Ta-Sn compound Ta₃Sn (Cmcm)
functional: r²SCAN
density of states within about 0.2 eV of the Fermi level: 0.741 states/eV per atom

Fe-Co-In-Sn compound Fe₈Co₂InSn (I4/mmm)
functional: PET-OMat-S (machine-learned potential)
shear modulus (Hill average): 60.62 GPa
Young's modulus (Hill average): 150.2 GPa
elastic constant C11: 198.1 GPa
elastic constant C12: 28.12 GPa
elastic constant C13: 72.43 GPa
elastic constant C33: 124.7 GPa

Cd2SeTe (I-42d), at 1.5 GPa
functional: SevenNet-0+D3(BJ) (machine-learned potential)
lowest optical phonon at the zone centre (negative if imaginary): 18.53 cm⁻¹

zinc indium tin arsenide (ZnIn₂SnAs₄) (I-42m)
functional: r2SCAN50
calculated smallest direct gap: 2.529 eV